Calculated properties

hybrid DFT (HSE06) run on RbTlZnSiTe4 (space group I222, no. 23) finished: calculated band gap = 2.2 eV
r2SCAN+rVV10 run on Ba4Bi3HgO12 (space group R-3) finished: contrast of the reflectance between polarisations at 555 nm = 3 points
a learned potential, at 300 K with vibrations, on a structure that the potential relaxed and DFT didn't run on Y4Cr2TaSbO14 (space group C2/m, no. 12) finished: volume at 300 K with vibrations by a learned potential = 12.00 Å³ per atom
DFT (r2SCAN) run on Li3Pd2CuH9 (space group P4/mmm) finished: shear modulus = 43 GPa, Young's modulus = 110 GPa